Computed values

r2SCAN predicts that Cu3In (I4/mmm, No. 139) has a mean Bader basin volume (Cu) of 13.0 Å³ and a mean Bader basin volume (In) of 16.1 Å³.
r2SCAN predicts that La3Mg2Al7 (R-3m, No. 166) has a mean Bader basin volume (La) of 24.7 Å³, a mean Bader basin volume (Mg) of 7.3 Å³ and a mean Bader basin volume (Al) of 25.1 Å³.
r2SCAN gives HoZn2 (Imma, No. 74) a mean Bader basin volume (Ho) of 17.4 Å³ and a mean Bader basin volume (Zn) of 20.2 Å³.
r2SCAN gives TaFe2Pd (P4/mmm) a mean Bader basin volume (Ta) of 13.6 Å³, a mean Bader basin volume (Fe) of 12.2 Å³ and a mean Bader basin volume (Pd) of 16.7 Å³.
r2SCAN gives La6Ru3Te (P21/m, No. 11) a mean Bader basin volume (La) of 26.4 Å³, a mean Bader basin volume (Ru) of 32.4 Å³ and a mean Bader basin volume (Te) of 44.4 Å³.
r2SCAN gives Cu2Sn3 (P63/mmc, No. 194) a mean Bader basin volume (Cu) of 15.3 Å³ and a mean Bader basin volume (Sn) of 24.2 Å³.
r²SCAN+rVV10 gives BaCa2GeBr8 (P2/m, No. 10) a mean Bader basin volume (Ba) of 27.9 Å³, a mean Bader basin volume (Ca) of 14.1 Å³, a mean Bader basin volume (Ge) of 17.9 Å³ and a mean Bader basin volume (Br) of 40.8 Å³.
r2SCAN gives CuCrZrSe4 (Imma, No. 74) a mean Bader basin volume (Cu) of 15.3 Å³, a mean Bader basin volume (Cr) of 11.0 Å³, a mean Bader basin volume (Zr) of 13.3 Å³ and a mean Bader basin volume (Se) of 28.4 Å³.
r2SCAN gives EuRuGa (P4/nmm, No. 129) a mean Bader basin volume (Eu) of 23.2 Å³, a mean Bader basin volume (Ru) of 21.2 Å³ and a mean Bader basin volume (Ga) of 21.8 Å³.
r2SCAN gives TiWAs4 (Cm, No. 8) a mean Bader basin volume (Ti) of 9.8 Å³, a mean Bader basin volume (W) of 14.8 Å³ and a mean Bader basin volume (As) of 19.7 Å³.
r2SCAN gives LaNi2Cu3 (P6/mmm) a mean Bader basin volume (La) of 20.1 Å³, a mean Bader basin volume (Ni) of 13.3 Å³ and a mean Bader basin volume (Cu) of 13.8 Å³.
r2SCAN predicts that Ba4LaBi3O12 (Im-3m, No. 229) has a mean Bader basin volume (Ba) of 25.1 Å³, a mean Bader basin volume (La) of 16.7 Å³, a mean Bader basin volume (Bi) of 13.7 Å³ and a mean Bader basin volume (O) of 15.2 Å³.
r²SCAN+U gives CuGa2O(SeO3)3 (Pmna, No. 53) a mean Bader basin volume (Cu) of 9.7 Å³, a mean Bader basin volume (Ga) of 7.4 Å³, a mean Bader basin volume (Se) of 15.3 Å³ and a mean Bader basin volume (O) of 14.0 Å³.
r2SCAN predicts that CaHf7O15 (P1, No. 1) has a mean Bader basin volume (Ca) of 11.2 Å³, a mean Bader basin volume (Hf) of 9.9 Å³ and a mean Bader basin volume (O) of 12.5 Å³.
r2SCAN predicts that Zr5Ni2Al (I4/mmm, No. 139) has a mean Bader basin volume (Zr) of 17.7 Å³, a mean Bader basin volume (Ni) of 18.4 Å³ and a mean Bader basin volume (Al) of 23.7 Å³.
r2SCAN predicts that NaBeB3O6 (Pna21, No. 33) has a mean Bader basin volume (Na) of 9.7 Å³, a mean Bader basin volume (Be) of 1.4 Å³, a mean Bader basin volume (B) of 1.6 Å³ and a mean Bader basin volume (O) of 16.8 Å³.